PET-OMat-S (machine-learned potential) predicts that Cd4Mg3SeTe6 in Cm, No. 8 (+2% (001) biaxial strain, out-of-plane dimension fixed) has an E(ε) − E(0) of 6.548 meV per atom and a mean biaxial stress (tension positive) of 1.456 GPa.

PET-OMAD-S (machine-learned potential) predicts that NaLaTa2O6 in P4/mmm (+1% biaxial strain in the (110) plane) has an E(ε) − E(0) of 2.038 meV per atom and a mean biaxial stress (tension positive) of 2.542 GPa.

PET-OMAD-S (machine-learned potential) predicts that the Li-Mg-Pt compound LiMg2Pt in Fm-3m, No. 225 (under biaxial strain of +2% in the (111) plane) has an E(ε) − E(0) of 6.227 meV per atom and a mean biaxial stress (tension positive) of 3.019 GPa.

MEAM (force field) gives the Fe-Co compound Fe3Co5 in Amm2, No. 38 (under biaxial strain of -1.2% in the (001) plane) an E(ε) − E(0) of 3.446 meV per atom and a mean biaxial stress (tension positive) of -4.031 GPa.

PET-OMat-S (machine-learned potential) gives the Ag-Cu-Sn compound Ag11CuSn4 in Amm2, No. 38 (under biaxial strain of +1.6% in the (001) plane) an E(ε) − E(0) of 2.126 meV per atom and a mean biaxial stress (tension positive) of 1.149 GPa.

CHGNet 0.3.0 (machine-learned potential) predicts that a nanosheet of Se2SnTe2Zr (uniaxially strained by +4.8% along a shortest lattice vector) has an E(ε) − E(0) of 3.298 meV per atom and a uniaxial stress (tension positive) of 0.409 N/m.

DFT-PBE gives the nickel gold oxide NiAu2O4 in I4_1/a, No. 88 (+1% (001) biaxial strain, out-of-plane dimension fixed) an E(ε) − E(0) of 2.264 meV per atom and a mean biaxial stress (tension positive) of 3.201 GPa.

rev-vdW-DF2 predicts that C in R-3m, No. 166 (under biaxial strain of -0.8% in the (0001) plane) has an E(ε) − E(0) of 4.557 meV per atom and a mean biaxial stress (tension positive) of -10.08 GPa.

DFT-r2SCAN predicts that Ca3BN2Br3 in R32 (+3% biaxial strain in the (0001) plane, other dimensions held) has an E(ε) − E(0) of 7.297 meV per atom and a mean biaxial stress (tension positive) of 1.557 GPa.

PET-OMat-S (machine-learned potential) gives Co3NiSi8 in I4/mmm (-1% biaxial strain in the (001) plane) an E(ε) − E(0) of 1.596 meV per atom and a mean biaxial stress (tension positive) of -1.994 GPa.

MACE-MPA-0 (machine-learned potential) predicts that ordered W0.5Mo0.5N in Cc, No. 9 (+1.5% (010) biaxial strain, out-of-plane dimension fixed) (remark: doubtful) has an E(ε) − E(0) of 14.23 meV per atom and a mean biaxial stress (tension positive) of 14.58 GPa.

PET-OMat-S (machine-learned potential) gives beta-NaS (+1% (0001) biaxial strain, out-of-plane dimension fixed) an E(ε) − E(0) of 1.049 meV per atom and a mean biaxial stress (tension positive) of 0.722 GPa.

DFT-PBEsol predicts that the Ag-Pd-Ni-Sn compound Ag4PdNiSn2 in P-4m2, No. 115 (+1.5% [001]/[110] shear strain) has an E(ε) − E(0) of 0.665 meV per atom and a shear component of the stress tensor of 0.850 GPa.

GFN1-xTB (tight binding) predicts that Ti5NbC3N3 in Cm (-1.6% uniaxial strain along [100]) has an E(ε) − E(0) of 2.365 meV per atom and a σ (uniaxial, tension positive) of -5.358 GPa.

SevenNet-l3i5 (machine-learned potential) predicts that the barium strontium titanium oxide Ba2SrTi3O9 in Cm, No. 8 (under biaxial strain of +1.5% in the (001) plane) has an E(ε) − E(0) of 1.968 meV per atom and a mean biaxial stress (tension positive) of 1.582 GPa.

PET-MAD-S 1.6 (machine-learned potential) predicts that Ti3CoPd2Ge3 in Amm2 (+2% uniaxial strain along [001]) has an E(ε) − E(0) of 2.903 meV per atom and a σ (uniaxial, tension positive) of 2.807 GPa.